Relaxed structures from a DFT study of W on Si's site at the C core of the basal 90° Shockley partial in SiC (P63mc)

They can include metastable forms and reference structures, such as a clean host or a free molecule. Learned potentials proposed many of the starting structures, and made any amorphous part.

The defect in the dipole's cell (C448Si447W, charge -2), relaxed in r2SCAN:
896
Lattice="19.5527 -20.1928 -1.5565 17.7566 20.1928 1.5522 0 0 12.3107" pbc="T T T"
Si 8.998 -2.36 -0.173
C 17.573 -17.966 -0.023
Si 19.366 -17.343 -0.021
C 19.451 -15.448 -0.019
Si 15.938 -14.798 -0.017
Si 21.243 -14.823 -0.02
C 15.97 -12.909 -0.014
C 21.283 -12.918 -0.017
Si 14.206 -12.28 -0.013
Si 19.513 -12.288 -0.016
Si 24.853 -12.305 -0.02
C 14.207 -10.41 -0.011
C 19.521 -10.396 -0.012
C 24.864 -10.391 -0.014
Si 12.431 -9.799 -0.012
Si 17.744 -9.768 -0.011
Si 23.084 -9.753 -0.013
Si 28.433 -9.759 -0.015
C 12.419 -7.932 -0.016
C 17.724 -7.877 -0.007
C 23.077 -7.841 -0.009
C 28.443 -7.826 -0.009
Si 8.885 -7.343 -0.024
Si 14.177 -7.292 -0.009
Si 19.491 -7.241 -0.007
Si 24.859 -7.195 -0.008
Si 30.236 -7.205 -0.017
C 8.893 -5.496 -0.045
C 14.144 -5.423 -0.005
C 19.441 -5.352 -0.004
C 24.831 -5.283 -0.003
C 30.262 -5.286 -0.023
Si 10.655 -4.892 -0.011
Si 5.419 -4.788 -0.021
Si 15.882 -4.753 -0.002
Si 21.204 -4.705 -0.007
Si 32.084 -4.69 -0.015
Si 26.62 -4.617 0.031
C 10.674 -3.075 -0.005
C 5.498 -2.911 -0.022
C 15.79 -2.866 0.004
C 21.091 -2.81 -0.009
C 32.163 -2.784 -0.022
Si 14.001 -2.259 0.009
Si 3.789 -2.223 -0.014
Si 19.269 -2.198 -0.001
Si 24.642 -2.114 0.013
Si 30.376 -2.108 -0.032
C 13.798 -0.379 0.024
C 3.953 -0.334 -0.013
C 19.06 -0.313 0.002
C 36.003 -0.304 -0.017
Si 5.796 0.273 0.025
C 26.565 -2.682 0.091
Si 11.964 0.205 0.081
Si 27.166 0.537 0.37
W 9.083 0.132 1.303
C 8.115 -2.971 1.429
Si 25.076 0.535 1.405
C 20.222 -17.977 1.521
Si 22.035 -17.361 1.521
C 22.115 -15.461 1.521
C 16.803 -15.434 1.521
Si 18.583 -14.809 1.519
Si 23.919 -14.845 1.517
C 13.324 -12.888 1.527
C 18.622 -12.913 1.522
C 23.952 -12.93 1.521
Si 16.857 -12.284 1.524
Si 22.179 -12.293 1.522
C 11.549 -10.418 1.529
C 16.861 -10.402 1.527
C 22.19 -10.39 1.526
C 27.539 -10.4 1.524
Si 9.773 -9.809 1.527
Si 15.086 -9.782 1.529
Si 20.409 -9.761 1.527
Si 25.761 -9.75 1.525
C 9.769 -7.949 1.517
C 15.068 -7.902 1.531
C 20.393 -7.861 1.531
C 25.763 -7.826 1.53
Si 11.538 -7.34 1.528
Si 16.827 -7.26 1.532
Si 22.168 -7.224 1.53
Si 27.55 -7.186 1.534
C 11.528 -5.493 1.53
C 6.273 -5.439 1.513
C 16.779 -5.378 1.537
C 22.121 -5.329 1.533
C 27.558 -5.264 1.546
Si 8.046 -4.84 1.48
Si 13.259 -4.803 1.534
Si 18.529 -4.727 1.535
Si 23.893 -4.674 1.534
Si 29.386 -4.655 1.531
C 2.896 -2.861 1.528
C 13.206 -2.93 1.546
C 18.419 -2.835 1.538
C 23.778 -2.78 1.537
C 29.455 -2.758 1.53
Si 11.436 -2.341 1.53
Si 6.417 -2.239 1.489
Si 16.612 -2.219 1.547
Si 21.939 -2.174 1.535
Si 33.119 -2.174 1.521
C 6.602 -0.393 1.488
C 1.333 -0.313 1.536
C 21.693 -0.292 1.533
C 33.356 -0.282 1.494
Si 3.149 0.303 1.536
Si 19.891 0.328 1.544
Si 35.159 0.335 1.514
Si 29.924 0.393 1.52
C 3.336 2.2 1.534
C 8.822 2.21 1.487
C 19.72 2.22 1.546
Si 10.661 2.682 1.54
Si 5.166 2.807 1.526
Si 21.462 2.865 1.542
Si 31.855 2.891 1.538
C 10.674 4.65 1.54
C 5.24 4.713 1.53
C 16.059 4.708 1.546
C 21.391 4.75 1.547
C 31.918 4.777 1.539
Si 7.052 5.315 1.518
Si 12.446 5.303 1.545
Si 17.827 5.352 1.545
Si 28.422 5.456 1.547
C 7.075 7.243 1.531
C 12.443 7.226 1.544
C 17.795 7.25 1.544
C 23.116 7.283 1.548
C 28.423 7.318 1.543
Si 10.653 7.852 1.541
Si 16.007 7.866 1.545
Si 21.339 7.89 1.545
Si 26.648 7.915 1.549
C 10.657 9.777 1.543
C 16.006 9.764 1.544
C 21.329 9.768 1.543
C 26.643 9.773 1.542
Si 14.228 10.4 1.544
Si 19.559 10.4 1.543
Si 24.868 10.388 1.542
C 14.253 12.309 1.545
C 19.576 12.29 1.541
C 24.869 12.253 1.536
Si 16.043 12.93 1.544
Si 21.353 12.909 1.539
C 16.099 14.825 1.544
C 21.396 14.788 1.537
Si 17.898 15.453 1.542
C 18.006 17.348 1.543
Si 16.259 17.995 1.543
Si 27.662 -2.093 1.606
C 11.212 -0.5 1.557
C 16.393 -0.335 1.564
Si 14.55 0.27 1.589
C 14.363 2.169 1.558
C 30.079 2.286 1.555
C 24.906 2.387 1.552
Si 16.132 2.813 1.551
Si 26.658 2.991 1.601
C 26.661 4.845 1.573
Si 23.141 5.405 1.552
C 28.154 -0.239 1.735
C 8.896 -5.484 3.036
C 5.532 -2.897 3.046
Si 8.932 -2.437 3.014
Si 24.683 -2.118 3.045
C 8.906 -0.634 2.966
C 24.41 -0.236 3.002
C 30.817 -0.249 3.01
Si 5.841 0.263 3.025
Si 32.561 0.359 3.045
Si 7.887 2.772 3.004
C 17.568 -17.964 3.056
Si 19.362 -17.34 3.057
C 19.447 -15.446 3.058
Si 15.947 -14.784 3.061
Si 21.239 -14.821 3.057
C 15.976 -12.901 3.064
C 21.28 -12.917 3.06
Si 14.208 -12.282 3.067
Si 19.511 -12.288 3.062
Si 24.853 -12.303 3.059
C 14.209 -10.412 3.069
C 19.52 -10.396 3.066
C 24.865 -10.389 3.064
Si 12.434 -9.803 3.068
Si 17.742 -9.769 3.067
Si 23.084 -9.752 3.065
Si 28.433 -9.757 3.066
C 12.424 -7.94 3.066
C 17.723 -7.878 3.071
C 23.077 -7.841 3.068
C 28.443 -7.826 3.074
Si 8.889 -7.338 3.051
Si 14.178 -7.292 3.07
Si 19.49 -7.242 3.07
Si 24.86 -7.197 3.068
Si 30.236 -7.205 3.075
C 14.144 -5.422 3.075
C 19.439 -5.353 3.074
C 24.833 -5.286 3.07
C 30.264 -5.287 3.082
Si 10.658 -4.874 3.064
Si 5.433 -4.78 3.053
Si 15.879 -4.751 3.077
Si 21.201 -4.707 3.072
Si 32.09 -4.697 3.07
Si 26.623 -4.619 3.075
C 10.665 -3.026 3.081
C 15.783 -2.862 3.086
C 21.084 -2.815 3.073
C 32.183 -2.802 3.073
C 26.573 -2.686 3.077
Si 13.986 -2.254 3.094
Si 3.813 -2.224 3.06
Si 19.264 -2.199 3.078
Si 30.414 -2.112 3.066
C 3.999 -0.336 3.076
C 19.047 -0.316 3.076
C 35.995 -0.302 3.065
Si 0.502 0.323 3.078
Si 17.24 0.307 3.09
Si 22.551 0.361 3.051
C 11.626 2.095 3.097
C 6.044 2.163 3.058
C 17.062 2.201 3.086
C 22.35 2.248 3.083
C 32.705 2.253 3.071
C 27.522 2.376 3.147
Si 13.417 2.763 3.094
Si 18.813 2.841 3.082
Si 24.065 2.93 3.102
Si 34.482 2.869 3.068
Si 29.273 2.997 3.09
C 7.94 4.686 3.059
C 13.364 4.673 3.085
C 18.735 4.73 3.083
C 24.026 4.801 3.101
C 29.296 4.848 3.081
Si 9.754 5.278 3.07
Si 15.141 5.326 3.084
Si 20.493 5.374 3.084
Si 25.778 5.445 3.107
Si 31.068 5.433 3.078
C 9.758 7.217 3.08
C 15.119 7.235 3.084
C 20.46 7.263 3.083
C 25.767 7.309 3.092
Si 7.978 7.866 3.074
Si 13.328 7.856 3.082
Si 18.679 7.879 3.082
Si 23.991 7.906 3.087
Si 29.309 7.915 3.082
C 13.331 9.768 3.084
C 18.673 9.767 3.082
C 23.984 9.771 3.081
Si 11.552 10.419 3.082
Si 16.898 10.4 3.082
Si 22.214 10.399 3.08
C 11.57 12.346 3.084
C 16.922 12.299 3.082
C 22.224 12.279 3.078
Si 18.705 12.924 3.08
Si 24 12.886 3.073
Si 13.368 12.951 3.082
C 18.76 14.812 3.08
C 13.414 14.852 3.081
Si 20.55 15.441 3.077
Si 15.226 15.468 3.082
C 15.329 17.366 3.08
Si 18.919 17.985 3.083
C 13.701 -0.383 3.151
Si 11.759 0.185 3.155
Si 27.873 0.564 3.441
Si 8.418 0.238 4.459
Si 29.967 0.538 4.468
C 8.775 2.111 4.543
C 20.221 -17.976 4.593
Si 22.031 -17.356 4.592
C 22.111 -15.458 4.594
C 16.8 -15.436 4.599
Si 18.581 -14.809 4.598
Si 23.915 -14.843 4.591
C 13.321 -12.895 4.606
C 18.621 -12.913 4.601
C 23.949 -12.929 4.596
Si 16.856 -12.284 4.604
Si 22.177 -12.292 4.598
C 11.551 -10.418 4.607
C 16.861 -10.402 4.607
C 22.19 -10.389 4.603
C 27.539 -10.4 4.602
Si 9.774 -9.812 4.602
Si 15.086 -9.78 4.608
Si 20.41 -9.76 4.605
Si 25.761 -9.749 4.603
C 9.77 -7.953 4.592
C 15.067 -7.9 4.611
C 20.395 -7.859 4.608
C 25.762 -7.824 4.608
Si 11.538 -7.339 4.603
Si 16.826 -7.259 4.611
Si 22.171 -7.221 4.608
Si 27.546 -7.176 4.613
C 6.266 -5.455 4.592
C 11.527 -5.488 4.606
C 16.779 -5.377 4.615
C 22.128 -5.323 4.61
C 27.536 -5.24 4.625
Si 8.038 -4.877 4.582
Si 13.259 -4.807 4.616
Si 18.529 -4.727 4.614
Si 23.905 -4.667 4.607
Si 29.34 -4.604 4.607
C 8.087 -3.031 4.555
C 2.904 -2.857 4.602
C 13.205 -2.931 4.633
C 18.418 -2.836 4.618
C 23.812 -2.764 4.599
C 29.337 -2.63 4.602
Si 6.416 -2.276 4.587
Si 16.615 -2.219 4.623
Si 21.951 -2.171 4.604
Si 33.129 -2.175 4.602
C 6.628 -0.379 4.626
C 1.363 -0.313 4.62
C 16.409 -0.334 4.631
C 21.694 -0.292 4.581
C 33.356 -0.283 4.6
Si 3.198 0.302 4.628
Si 14.586 0.276 4.643
Si 19.889 0.328 4.604
Si 35.157 0.337 4.606
Si 25.116 0.387 4.6
C 3.356 2.196 4.62
C 14.384 2.173 4.628
C 19.715 2.22 4.619
C 24.954 2.285 4.633
C 30.136 2.389 4.618
Si 10.666 2.682 4.609
Si 5.192 2.787 4.614
Si 16.145 2.818 4.624
Si 21.455 2.866 4.619
Si 31.887 2.934 4.612
C 10.65 4.623 4.62
C 5.248 4.7 4.615
C 16.064 4.711 4.623
C 21.389 4.752 4.622
C 26.659 4.832 4.649
C 31.937 4.806 4.615
Si 7.058 5.316 4.604
Si 12.443 5.289 4.62
Si 17.83 5.354 4.622
Si 23.135 5.418 4.628
Si 28.422 5.445 4.63
C 7.075 7.242 4.614
C 12.434 7.216 4.621
C 17.797 7.251 4.622
C 23.112 7.291 4.625
C 28.424 7.311 4.624
Si 10.65 7.854 4.617
Si 16.009 7.867 4.621
Si 21.337 7.894 4.622
Si 26.649 7.914 4.628
C 10.658 9.777 4.621
C 16.007 9.765 4.621
C 21.329 9.77 4.619
C 26.643 9.771 4.619
Si 14.229 10.404 4.621
Si 19.559 10.402 4.62
Si 24.869 10.389 4.618
C 14.253 12.313 4.621
C 19.578 12.293 4.618
C 24.871 12.257 4.612
Si 16.044 12.932 4.62
Si 21.356 12.913 4.616
C 16.099 14.826 4.62
C 21.406 14.795 4.614
Si 17.898 15.455 4.619
C 18.006 17.351 4.621
Si 16.257 17.996 4.62
Si 11.435 -2.385 4.652
Si 27.38 -2.063 4.672
Si 26.664 2.972 4.675
C 26.892 -0.232 4.798
C 11.026 -0.56 4.877
C 9.5 -0.552 5.678
Si 8.989 -2.387 6.032
C 17.569 -17.965 6.13
Si 19.361 -17.341 6.13
C 19.448 -15.447 6.135
Si 15.937 -14.798 6.139
Si 21.238 -14.819 6.133
C 15.969 -12.909 6.141
C 21.28 -12.915 6.137
Si 14.206 -12.28 6.143
Si 19.511 -12.287 6.139
Si 24.851 -12.303 6.134
C 14.207 -10.41 6.145
C 19.521 -10.395 6.143
C 24.865 -10.39 6.14
Si 12.431 -9.799 6.147
Si 17.743 -9.767 6.145
Si 23.084 -9.752 6.142
Si 28.434 -9.757 6.141
C 12.419 -7.932 6.148
C 17.724 -7.876 6.148
C 23.077 -7.841 6.146
C 28.443 -7.826 6.147
Si 8.889 -7.359 6.131
Si 19.492 -7.241 6.148
Si 24.859 -7.195 6.147
Si 30.236 -7.205 6.138
C 8.901 -5.518 6.115
C 30.262 -5.286 6.132
Si 5.422 -4.799 6.128
Si 21.204 -4.705 6.148
Si 32.083 -4.689 6.14
C 5.508 -2.913 6.12
C 21.091 -2.81 6.146
C 32.162 -2.784 6.132
Si 3.805 -2.23 6.146
Si 30.375 -2.108 6.122
C 24.232 -0.26 6.104
C 36.008 -0.303 6.136
C 30.637 -0.217 6.074
Si 0.501 0.324 6.145
Si 22.487 0.351 6.131
Si 32.492 0.37 6.117
C 32.692 2.255 6.148
Si 7.946 2.737 6.121
Si 34.476 2.867 6.148
C 7.95 4.661 6.143
Si 14.176 -7.289 6.151
C 14.141 -5.416 6.159
C 19.442 -5.352 6.151
C 24.831 -5.282 6.152
Si 10.656 -4.898 6.153
Si 15.881 -4.751 6.157
Si 26.62 -4.616 6.186
C 10.669 -3.072 6.175
C 15.787 -2.862 6.166
C 26.565 -2.682 6.246
Si 13.999 -2.257 6.173
Si 19.269 -2.197 6.153
Si 24.642 -2.114 6.168
C 13.795 -0.372 6.195
C 4.059 -0.339 6.194
C 19.06 -0.313 6.156
Si 5.941 0.25 6.227
Si 11.993 0.218 6.245
Si 17.241 0.309 6.169
C 11.679 2.116 6.157
C 6.089 2.151 6.172
C 17.062 2.203 6.167
C 22.341 2.247 6.153
C 27.51 2.353 6.226
Si 13.452 2.786 6.161
Si 18.816 2.84 6.162
Si 24.06 2.935 6.155
Si 29.264 2.945 6.173
C 13.376 4.686 6.162
C 18.736 4.729 6.162
C 24.024 4.803 6.159
C 29.29 4.817 6.167
Si 9.755 5.284 6.153
Si 15.151 5.334 6.16
Si 20.494 5.373 6.162
Si 25.778 5.442 6.181
Si 31.061 5.421 6.156
C 9.757 7.217 6.157
C 15.121 7.239 6.16
C 20.461 7.263 6.161
C 25.767 7.308 6.168
Si 7.976 7.87 6.152
Si 13.33 7.857 6.158
Si 18.68 7.879 6.16
Si 23.991 7.905 6.164
Si 29.309 7.916 6.16
C 13.333 9.766 6.159
C 18.673 9.767 6.159
C 23.984 9.771 6.158
Si 11.555 10.415 6.16
Si 16.898 10.4 6.159
Si 22.212 10.396 6.157
C 11.576 12.335 6.162
C 16.922 12.299 6.159
C 22.221 12.274 6.155
Si 13.371 12.948 6.162
Si 18.706 12.924 6.157
Si 23.996 12.875 6.15
C 13.42 14.849 6.163
C 18.762 14.813 6.156
Si 20.552 15.442 6.153
Si 15.229 15.466 6.16
C 15.335 17.364 6.16
Si 18.925 17.985 6.158
Si 27.166 0.537 6.526
Si 9.439 0.205 7.435
Si 8.038 -4.878 7.631
C 8.08 -3.035 7.557
C 33.353 -0.282 7.646
Si 25.076 0.535 7.56
C 8.964 2.103 7.604
C 20.214 -17.977 7.668
Si 22.024 -17.355 7.668
C 22.109 -15.457 7.67
C 16.802 -15.434 7.676
Si 18.582 -14.809 7.674
Si 23.912 -14.84 7.666
C 13.324 -12.888 7.682
C 18.622 -12.913 7.678
C 23.948 -12.927 7.672
Si 16.857 -12.284 7.679
Si 22.177 -12.291 7.676
C 11.549 -10.419 7.686
C 16.861 -10.402 7.682
C 22.19 -10.389 7.681
C 27.54 -10.4 7.679
Si 9.774 -9.811 7.684
Si 15.086 -9.782 7.684
Si 20.409 -9.761 7.682
Si 25.761 -9.75 7.68
C 9.77 -7.951 7.677
C 15.069 -7.902 7.686
C 20.393 -7.861 7.686
C 25.763 -7.826 7.685
Si 11.535 -7.332 7.691
Si 16.828 -7.259 7.688
Si 22.168 -7.224 7.685
Si 27.55 -7.185 7.69
C 6.261 -5.455 7.67
C 11.519 -5.476 7.7
C 16.781 -5.376 7.693
C 22.122 -5.329 7.688
C 27.558 -5.264 7.701
Si 13.25 -4.792 7.697
Si 18.532 -4.727 7.691
Si 23.894 -4.674 7.689
Si 29.386 -4.655 7.686
C 2.893 -2.867 7.677
C 13.183 -2.906 7.712
C 18.423 -2.835 7.694
C 23.778 -2.78 7.692
C 29.455 -2.758 7.685
Si 6.384 -2.351 7.674
Si 11.409 -2.314 7.708
Si 16.619 -2.218 7.703
Si 21.94 -2.174 7.69
Si 33.118 -2.174 7.674
C 1.338 -0.314 7.683
C 16.404 -0.333 7.718
C 21.694 -0.292 7.687
Si 3.151 0.307 7.691
Si 14.579 0.281 7.746
Si 19.892 0.328 7.698
Si 35.154 0.336 7.664
Si 29.923 0.393 7.676
C 3.34 2.201 7.687
C 14.377 2.176 7.715
C 19.72 2.221 7.7
C 30.079 2.286 7.71
C 24.906 2.387 7.707
Si 5.174 2.802 7.684
Si 10.748 2.754 7.692
Si 16.144 2.819 7.707
Si 21.462 2.866 7.697
Si 31.854 2.891 7.694
C 5.24 4.708 7.684
C 10.684 4.664 7.696
C 16.063 4.712 7.702
C 21.392 4.75 7.702
C 26.661 4.845 7.729
C 31.918 4.776 7.694
Si 7.052 5.314 7.674
Si 12.463 5.312 7.702
Si 17.83 5.354 7.7
Si 23.142 5.405 7.707
Si 28.422 5.455 7.702
C 7.074 7.241 7.687
C 12.442 7.228 7.699
C 17.796 7.251 7.699
C 23.116 7.283 7.703
C 28.424 7.318 7.698
Si 10.652 7.853 7.697
Si 16.009 7.868 7.7
Si 21.339 7.89 7.7
Si 26.649 7.915 7.705
C 10.658 9.776 7.699
C 16.007 9.765 7.699
C 21.329 9.767 7.697
C 26.643 9.773 7.697
Si 14.229 10.401 7.699
Si 19.559 10.399 7.697
Si 24.867 10.386 7.696
C 14.253 12.31 7.7
C 19.576 12.29 7.696
C 24.868 12.251 7.69
Si 16.043 12.93 7.698
Si 21.353 12.907 7.694
C 16.1 14.825 7.698
C 21.398 14.787 7.691
Si 17.899 15.453 7.695
C 18.008 17.348 7.695
Si 16.26 17.995 7.696
Si 27.661 -2.093 7.761
C 11.195 -0.425 7.789
Si 26.658 2.99 7.757
C 6.75 -0.514 7.873
C 28.153 -0.239 7.891
C 8.265 -0.526 8.641
Si 8.81 -2.348 9.104
C 17.567 -17.966 9.211
Si 19.361 -17.342 9.211
C 19.447 -15.447 9.213
Si 15.948 -14.785 9.217
Si 21.239 -14.821 9.212
C 15.976 -12.901 9.22
C 21.28 -12.916 9.215
Si 14.208 -12.282 9.222
Si 19.511 -12.288 9.218
Si 24.853 -12.305 9.211
C 14.208 -10.412 9.223
C 19.521 -10.396 9.221
C 24.865 -10.39 9.218
Si 12.433 -9.801 9.223
Si 17.743 -9.769 9.223
Si 23.084 -9.752 9.22
Si 28.433 -9.758 9.221
C 12.424 -7.938 9.222
C 17.724 -7.878 9.226
C 23.077 -7.841 9.223
C 28.443 -7.826 9.229
Si 8.886 -7.34 9.21
Si 14.178 -7.29 9.224
Si 19.491 -7.242 9.225
Si 24.86 -7.197 9.224
Si 30.236 -7.205 9.23
C 8.883 -5.486 9.193
C 14.144 -5.418 9.227
C 19.441 -5.354 9.229
C 24.834 -5.286 9.225
C 30.264 -5.287 9.237
Si 5.415 -4.81 9.218
Si 10.623 -4.834 9.219
Si 15.881 -4.75 9.232
Si 21.202 -4.707 9.227
Si 32.09 -4.697 9.226
Si 26.623 -4.619 9.231
C 5.495 -2.936 9.216
C 10.58 -2.948 9.23
C 15.787 -2.86 9.239
C 21.086 -2.815 9.228
C 32.183 -2.802 9.228
C 26.573 -2.686 9.233
Si 3.787 -2.241 9.218
Si 19.268 -2.199 9.233
Si 24.683 -2.118 9.2
Si 30.414 -2.112 9.221
C 3.958 -0.343 9.23
C 19.052 -0.315 9.231
C 35.985 -0.302 9.212
C 24.409 -0.236 9.157
C 30.817 -0.25 9.165
Si 0.485 0.323 9.22
Si 17.249 0.31 9.247
Si 22.551 0.361 9.206
Si 32.561 0.359 9.2
C 6.05 2.142 9.205
C 17.064 2.204 9.244
C 22.35 2.248 9.238
C 32.705 2.253 9.226
Si 7.93 2.72 9.151
Si 18.816 2.843 9.239
Si 34.481 2.869 9.222
Si 29.273 2.996 9.246
C 7.945 4.651 9.191
C 13.371 4.681 9.243
C 18.736 4.731 9.239
C 29.297 4.848 9.236
Si 9.752 5.277 9.232
Si 15.148 5.331 9.243
Si 20.494 5.374 9.239
Si 31.068 5.432 9.234
C 9.755 7.213 9.235
C 15.12 7.238 9.239
C 20.461 7.263 9.238
C 25.767 7.309 9.248
Si 7.976 7.868 9.228
Si 13.329 7.857 9.241
Si 18.68 7.879 9.238
Si 23.991 7.905 9.242
Si 29.309 7.913 9.239
C 13.331 9.768 9.239
C 18.672 9.766 9.236
C 23.983 9.77 9.236
Si 11.552 10.419 9.238
Si 16.898 10.399 9.237
Si 22.211 10.394 9.236
C 11.57 12.346 9.24
C 16.921 12.298 9.237
C 22.219 12.272 9.233
Si 18.703 12.921 9.235
Si 23.994 12.874 9.229
Si 13.368 12.951 9.237
C 18.758 14.81 9.234
C 13.413 14.852 9.236
Si 20.547 15.434 9.231
Si 15.225 15.467 9.236
C 15.327 17.365 9.232
Si 18.916 17.982 9.233
Si 13.995 -2.252 9.253
C 13.734 -0.371 9.302
Si 5.762 0.246 9.261
C 11.656 2.115 9.264
C 27.522 2.376 9.303
Si 13.44 2.777 9.26
Si 24.065 2.93 9.257
C 24.026 4.801 9.257
Si 25.778 5.444 9.263
Si 11.859 0.208 9.369
Si 27.873 0.563 9.597
Si 8.325 0.2 10.468
Si 29.968 0.538 10.624
C 20.219 -17.978 10.748
Si 22.029 -17.358 10.747
C 22.112 -15.458 10.749
Si 23.916 -14.842 10.745
C 23.951 -12.928 10.749
C 9.768 -7.947 10.75
C 11.518 -5.472 10.745
Si 8.021 -4.862 10.727
C 8.047 -3.013 10.682
C 21.694 -0.292 10.738
C 8.761 2.086 10.698
Si 7.056 5.308 10.745
C 16.801 -15.437 10.755
Si 18.583 -14.811 10.755
C 13.321 -12.895 10.761
C 18.622 -12.914 10.757
Si 16.857 -12.284 10.759
Si 22.178 -12.292 10.754
C 11.549 -10.418 10.761
C 16.862 -10.402 10.762
C 22.19 -10.39 10.758
C 27.538 -10.402 10.756
Si 9.773 -9.808 10.759
Si 15.087 -9.781 10.762
Si 20.41 -9.76 10.76
Si 25.761 -9.75 10.758
C 15.069 -7.901 10.763
C 20.395 -7.859 10.764
C 25.761 -7.824 10.763
Si 11.534 -7.328 10.751
Si 16.828 -7.26 10.764
Si 22.171 -7.221 10.763
Si 27.545 -7.177 10.769
C 6.257 -5.462 10.753
C 16.781 -5.378 10.768
C 22.129 -5.323 10.765
C 27.536 -5.24 10.78
Si 13.258 -4.807 10.767
Si 18.531 -4.727 10.768
Si 23.905 -4.667 10.763
Si 29.341 -4.604 10.763
C 2.887 -2.865 10.757
C 13.204 -2.936 10.774
C 18.422 -2.836 10.771
C 23.812 -2.764 10.755
C 29.337 -2.63 10.758
Si 11.436 -2.372 10.79
Si 6.371 -2.286 10.759
Si 16.62 -2.219 10.779
Si 21.951 -2.172 10.76
Si 33.129 -2.175 10.758
Si 27.38 -2.063 10.828
C 6.556 -0.395 10.798
C 1.32 -0.314 10.759
C 16.421 -0.334 10.784
C 33.356 -0.283 10.755
Si 3.127 0.306 10.77
Si 14.604 0.279 10.809
Si 19.89 0.328 10.761
Si 35.155 0.336 10.761
Si 25.116 0.387 10.756
C 3.334 2.2 10.758
C 14.386 2.175 10.793
C 19.715 2.22 10.776
C 24.954 2.285 10.788
C 30.137 2.388 10.774
Si 10.66 2.674 10.783
Si 5.169 2.801 10.754
Si 16.146 2.82 10.786
Si 21.455 2.866 10.775
Si 31.888 2.934 10.768
Si 26.664 2.972 10.83
C 10.646 4.62 10.774
C 5.24 4.708 10.755
C 16.065 4.712 10.78
C 21.389 4.752 10.778
C 26.659 4.831 10.804
C 31.938 4.805 10.77
Si 12.44 5.288 10.781
Si 17.831 5.354 10.779
Si 23.135 5.417 10.784
Si 28.422 5.444 10.786
C 7.074 7.237 10.76
C 12.433 7.215 10.777
C 17.797 7.251 10.777
C 23.112 7.291 10.781
C 28.423 7.311 10.779
Si 10.649 7.852 10.776
Si 16.009 7.868 10.778
Si 21.336 7.892 10.778
Si 26.649 7.913 10.784
C 10.657 9.776 10.776
C 16.007 9.765 10.776
C 21.327 9.768 10.775
C 26.643 9.771 10.776
Si 14.228 10.403 10.777
Si 19.557 10.399 10.776
Si 24.868 10.387 10.774
C 14.253 12.312 10.776
C 19.573 12.288 10.774
C 24.869 12.254 10.769
Si 16.043 12.931 10.775
Si 21.35 12.903 10.772
C 16.097 14.825 10.774
C 21.392 14.781 10.769
Si 17.896 15.453 10.773
C 18.002 17.349 10.771
Si 16.253 17.995 10.772
C 11.078 -0.546 10.953
C 26.892 -0.232 10.954
C 9.548 -0.618 11.55
C 30.639 -0.217 12.231
C 24.232 -0.26 12.26
Si 0.493 0.322 12.305
Si 17.239 0.307 12.329
Si 22.487 0.351 12.287
Si 32.495 0.369 12.274
C 11.649 2.108 12.32
C 6.021 2.168 12.293
C 17.061 2.201 12.325
C 22.341 2.247 12.309
C 32.694 2.254 12.305
Si 7.869 2.741 12.28
Si 13.427 2.781 12.323
Si 18.814 2.839 12.319
Si 24.06 2.934 12.311
Si 29.265 2.945 12.328
Si 34.478 2.865 12.305
C 7.939 4.672 12.28
C 13.37 4.683 12.319
C 18.735 4.728 12.318
C 24.023 4.803 12.315
C 29.29 4.817 12.322
Si 9.75 5.274 12.313
Si 15.144 5.331 12.318
Si 20.493 5.373 12.318
Si 25.778 5.442 12.336
Si 31.061 5.421 12.312
C 9.756 7.215 12.312
C 15.121 7.238 12.315
C 20.461 7.263 12.317
C 25.767 7.308 12.324
Si 7.977 7.865 12.305
Si 13.329 7.855 12.316
Si 18.679 7.878 12.317
Si 23.991 7.905 12.32
Si 29.308 7.916 12.315
C 13.333 9.766 12.314
C 18.672 9.766 12.315
C 23.983 9.77 12.314
Si 11.554 10.414 12.315
Si 16.897 10.399 12.316
Si 22.211 10.394 12.314
C 11.575 12.335 12.317
C 16.92 12.298 12.315
C 22.218 12.271 12.311
Si 13.371 12.948 12.317
Si 18.703 12.921 12.313
Si 23.993 12.872 12.309
C 13.42 14.848 12.319
C 18.756 14.81 12.312
Si 20.544 15.436 12.31
Si 15.228 15.466 12.315
C 15.335 17.364 12.315
Si 18.911 17.983 12.312
C 27.51 2.353 12.382
